Simulation summary

According to SG4, the monoclinic Ga$_5$PAs$_3$Sb (0 1 0) surface (Cm) (8.1 Å film) (remark: doubtful: it includes the strain energy of another functional's geometry) has a surface energy per unit area of 0.6 J/m².